gas-phase reaction SiClF3 → SiF3 + Cl / a collision-limit estimate on PBE0-D3(BJ) with Lindemann falloff (remark: not checked against measurements) / lg(k_upper / s⁻¹) at 300 °C, 100 Pa of N2: -27.2
the gas-phase reaction Ir(EtCp)(cod) → Ir(cyclo[C(CH2)CHCHCHCH])(cod) + CH3, cod: 1,5-cyclooctadiene / a collision-limit estimate on PBE0-D3(BJ) with Lindemann falloff (remark: not checked against measurements) / lg(k_upper / s⁻¹) at 300 °C, 100 Pa of N2: -10.6
the gas-phase reaction SiCl3N(C(CH3)(NCH(CH3)2))(CH(CH3)2) → SiCl3N(C(CH3)(NCHCH3))(CH(CH3)2) + CH3 / a collision-limit estimate on PBE0-D3(BJ) with Lindemann falloff (remark: not checked against measurements) / lg(k_upper / s⁻¹) at 300 °C, 100 Pa of N2: -7.9
the gas-phase reaction Ti(CH3)Cl3 → Ti(CH3)Cl2 + Cl / a collision-limit estimate on CCSD(T)//PBE0-D3(BJ) with Lindemann falloff (remark: not checked against measurements) / lg(k_upper / s⁻¹) at 300 °C, 100 Pa of N2: -20.1
gas-phase reaction iPr-dad → CH3CH(CH3)NCHCHNCHCH3 + CH3, iPr-dad: 1,4-diisopropyl-1,4-diazabutadiene / a collision-limit estimate on PBE0-D3(BJ) with Lindemann falloff (remark: not checked against measurements) / lg(k_upper / s⁻¹) at 300 °C, 100 Pa of N2: -5.3
gas-phase reaction TiCl3 → TiCl2 + Cl / a collision-limit estimate on r2SCAN-D4//PBE0-D3(BJ) with Lindemann falloff (remark: not checked against measurements) / lg(k_upper / s⁻¹) at 300 °C, 100 Pa of N2: -27.3
the gas-phase reaction Co(iPr-amd)2 → Co(iPr-amd) + iPr-amd, iPr-amd: N,N'-diisopropylacetamidinate / a collision-limit estimate on ωB97M-V//PBE0-D3(BJ) with Lindemann falloff (remark: not checked against measurements) / lg(k_upper / s⁻¹) at 300 °C, 100 Pa of N2: -17.1
gas-phase reaction Al(CH3)2F → Al(CH3)F + CH3 / a collision-limit estimate on PBE0-D3(BJ) with Lindemann falloff (remark: not checked against measurements) / lg(k_upper / s⁻¹) at 300 °C, 100 Pa of N2: -12.6
gas-phase reaction Ti(N(CH3)2)3Cp → Ti(N(CH3)2)2Cp + N(CH3)2 / a collision-limit estimate on PBE0-D3(BJ) with Lindemann falloff (remark: not checked against measurements) / lg(k_upper / s⁻¹) at 300 °C, 100 Pa of N2: -3.1
the gas-phase reaction CoCp(CO)2 → CoCp(CO) + CO / a collision-limit estimate on r2SCAN-D4//PBE0-D3(BJ) with Lindemann falloff (remark: not checked against measurements; the products need a change of spin) / lg(k_upper / s⁻¹) at 300 °C, 100 Pa of N2: 1.0
the gas-phase reaction SiBr(CH3)3 → SiBr(CH3)2 + CH3 / a collision-limit estimate on ωB97M-V//PBE0-D3(BJ) with Lindemann falloff (remark: not checked against measurements) / lg(k_upper / s⁻¹) at 300 °C, 100 Pa of N2: -16.8
gas-phase reaction Ir(hfac)(CO)2 → Ir(CO)2 + hfac, hfac: hexafluoroacetylacetonate / a collision-limit estimate on ωB97M(2)//PBE0-D3(BJ) with Lindemann falloff (remark: not checked against measurements; spin-orbit coupling is treated only roughly) / lg(k_upper / s⁻¹) at 300 °C, 100 Pa of N2: -22.2
the gas-phase reaction CH3NNH → CH3 + NHN / a collision-limit estimate on ωB97M(2)//PBE0-D3(BJ) with Lindemann falloff (remark: not checked against measurements) / lg(k_upper / s⁻¹) at 300 °C, 100 Pa of N2: -5.7
the gas-phase reaction MeCpH → MeCp + H, MeCpH: 1-methylcyclopentadiene / a collision-limit estimate on r2SCAN-D4//PBE0-D3(BJ) with Lindemann falloff (remark: not checked against measurements) / lg(k_upper / s⁻¹) at 300 °C, 100 Pa of N2: -11.8
gas-phase reaction CH2CO → CH2 + CO / a collision-limit estimate on CCSD(T)//PBE0-D3(BJ) with Lindemann falloff (remark: not checked against measurements; the products need a change of spin) / lg(k_upper / s⁻¹) at 300 °C, 100 Pa of N2: -15.6
gas-phase reaction Ti(N(CH3)2)2Cl2 → Ti(N(CH3)2)Cl2 + N(CH3)2 / a collision-limit estimate on CCSD(T)//PBE0-D3(BJ) with Lindemann falloff (remark: not checked against measurements) / lg(k_upper / s⁻¹) at 300 °C, 100 Pa of N2: -10.6
gas-phase reaction CH3CCC(CH3)O → CH3CCCO + CH3 / a collision-limit estimate on ωB97M-V//PBE0-D3(BJ) with Lindemann falloff (remark: not checked against measurements) / lg(k_upper / s⁻¹) at 300 °C, 100 Pa of N2: -14.2
gas-phase reaction ZrCl3 → ZrCl2 + Cl / a collision-limit estimate on ωB97M(2)//PBE0-D3(BJ) with Lindemann falloff (remark: not checked against measurements; a ground state's spin is unsure) / lg(k_upper / s⁻¹) at 300 °C, 100 Pa of N2: -32.2
gas-phase reaction MoOBr2 → MoOBr + Br / a collision-limit estimate on r2SCAN-D4//PBE0-D3(BJ) with Lindemann falloff (remark: not checked against measurements) / lg(k_upper / s⁻¹) at 300 °C, 100 Pa of N2: -20.7
gas-phase reaction WO2F → WO2 + F / a collision-limit estimate on PBE0-D3(BJ) with Lindemann falloff (remark: not checked against measurements) / lg(k_upper / s⁻¹) at 300 °C, 100 Pa of N2: -40.4
gas-phase reaction AlH(CH3)Br → Al(CH3)Br + H / a collision-limit estimate on ωB97M(2)//PBE0-D3(BJ) with Lindemann falloff (remark: not checked against measurements) / lg(k_upper / s⁻¹) at 300 °C, 100 Pa of N2: -15.6
gas-phase reaction cyclo[CH2CH2CH2CHCH] → cyclo[CH2CH2CHCHCH] + H / a collision-limit estimate on PBE0-D3(BJ) with Lindemann falloff (remark: not checked against measurements) / lg(k_upper / s⁻¹) at 300 °C, 100 Pa of N2: -13.4
gas-phase reaction Al(dmap)I2 → Al(dmap)I + I, dmap: 1-dimethylamino-2-propoxide / a collision-limit estimate on r2SCAN-D4//PBE0-D3(BJ) with Lindemann falloff (remark: not checked against measurements) / lg(k_upper / s⁻¹) at 300 °C, 100 Pa of N2: -15.0
gas-phase reaction Co(tmeda)Cl2 → Co(tmeda)Cl + Cl, tmeda: tetramethylethylenediamine / a collision-limit estimate on PBE0-D3(BJ) with Lindemann falloff (remark: not checked against measurements) / lg(k_upper / s⁻¹) at 300 °C, 100 Pa of N2: -21.4
gas-phase reaction RhO2 → RhO + O / a collision-limit estimate on ωB97M(2)//PBE0-D3(BJ) with Lindemann falloff (remark: not checked against measurements) / lg(k_upper / s⁻¹) at 300 °C, 100 Pa of N2: -32.4
gas-phase reaction IrCp(CO)2 → IrCp(CO) + CO / a collision-limit estimate on PBE0-D3(BJ) with Lindemann falloff (remark: not checked against measurements; a ground state's spin is unsure; the products need a change of spin) / lg(k_upper / s⁻¹) at 300 °C, 100 Pa of N2: -8.5
gas-phase reaction CH4 → CH3 + H / a collision-limit estimate on r2SCAN-D4//PBE0-D3(BJ) with Lindemann falloff (remark: not checked against measurements) / lg(k_upper / s⁻¹) at 300 °C, 100 Pa of N2: -25.2
gas-phase reaction AlH2Br → AlHBr + H / a collision-limit estimate on r2SCAN-D4//PBE0-D3(BJ) with Lindemann falloff (remark: not checked against measurements) / lg(k_upper / s⁻¹) at 300 °C, 100 Pa of N2: -17.9
gas-phase reaction AlH3(N(CH3)3) → AlH2(N(CH3)3) + H / a collision-limit estimate on PBE0-D3(BJ) with Lindemann falloff (remark: not checked against measurements) / lg(k_upper / s⁻¹) at 300 °C, 100 Pa of N2: -14.6
gas-phase reaction Al(C2H5)Br2 → AlBr2 + C2H5 / a collision-limit estimate on PBE0-D3(BJ) with Lindemann falloff (remark: not checked against measurements) / lg(k_upper / s⁻¹) at 300 °C, 100 Pa of N2: -8.4
the gas-phase reaction AlH2(Me-amd) → AlH + HMe-amd, HMe-amd: N,N'-dimethylacetamidine, Me-amd: N,N'-dimethylacetamidinate / transition-state theory on r2SCAN-D4//PBE0-D3(BJ) with Lindemann falloff (remark: the same calculation in ωB97M-V missed its lab check on main-group rates; the saddle lies below the separated products; a bond opens before this saddle, over an unknown barrier) / lg(k_upper / s⁻¹) at 300 °C, 100 Pa of N2: -12.6
gas-phase reaction Ir(EtCp)(cod) → Ir(cod) + EtCp, cod: 1,5-cyclooctadiene / a collision-limit estimate on ωB97M(2)//PBE0-D3(BJ) with Lindemann falloff (remark: not checked against measurements; far from the other functionals) / lg(k_upper / s⁻¹) at 300 °C, 100 Pa of N2: -25.6